DFT results

According to HSE06, RuPbTeO6 (P312, trigonal) has a volume of 14.3 Å3/atom.